DFT results

Calculations on a (110) film of CdS (about 15 Å thick, with Se for the outermost S) with DFT (PBE) yield a mean NN distance of 2.545 angstrom, a vertical distance between the top and bottom atoms of 13.22 angstrom and a nearest-neighbour distance from a substitution site to the rest of the slab of 2.584 angstrom.

Calculations on the (11-20) Zr2InC MAX phase surface [P63/mmc, #194] (6.7-Å-thick slab) with DFT (PBEsol) yield a mean NN distance of 2.368 angstrom, a vertical distance between the film's topmost and bottommost nuclei of 4.913 angstrom and a minimum atomic pair distance r_min of 2.138 angstrom.

With DFT (PBE), we obtain for the (001) monoclinic Ni3Al4 surface [C2/m, #12] (9.1-Å-thick slab) a mean NN distance of 2.398 angstrom, a vertical distance between the film's topmost and bottommost nuclei of 7.479 angstrom and a minimum atomic pair distance r_min of 2.359 angstrom.

With DFT (PBE), we obtain for the (010) orthorhombic TiPdSi2 surface [Pmn21, #31] (11.8-Å-thick slab) a mean NN distance of 2.516 angstrom, a vertical distance between the film's topmost and bottommost nuclei of 10.15 angstrom and a minimum atomic pair distance r_min of 2.432 angstrom.